We ran ωB97X-D3(BJ) on the gas-phase protonolysis TS for HfI₄ + HN(CH₃)₂ → Hf(N(CH₃)₂)I3 + HI (singlet reaction channel) and found that its length of the forming H–I bond is 1.66 Å and its MBO of the forming H–I bond is 0.83. When the post-reaction complex of the silylation HfI₄ + SiH₂Cl₂ → Hf(SiHCl₂)I₃ + HI in the gas phase (spin multiplicity 1) is calculated with ωB97X-D3(BJ), the H-I internuclear distance for the bond formed in going from reactants to products is 1.61 Å and the hydrogen-iodine bond order from Mayer analysis for the bond that the reaction forms is 0.95. We ran ωB97X-D3(BJ) on the transition state for the gas-phase protolysis reaction MoI₄ + CH₃OH → Mo(CH₃O)I₃ + HI (along the triplet reaction path) and found that its length of the forming H–I bond is 1.73 Å and its MBO of the forming H–I bond is 0.73. When the transition state for the gas-phase protolysis reaction SiH₂I₂ + CH₃C(O)OH → SiH₂IOC(CH₃)(O) + HI (singlet reaction channel) is calculated with ωB97X-D3(BJ), the length of the forming H–I bond is 2.37 Å and the MBO of the forming H–I bond is 0.20.